First-principles data

- Cu (Fm3̄m, no. 225), atomic oxygen adsorbed on the (111) surface, unreconstructed vicinal (332), close-packed B-type steps (triangular microfacet), terrace width 11.7 Å, one O per 7.6 Å of step length, O in an fcc site at the step, bound to 2 step-edge and 1 terrace Cu: r2SCAN+rVV10 on rescaled PBEsol geometries (remark: not checked against measurements) energy relative to the most stable terrace site -0.29 eV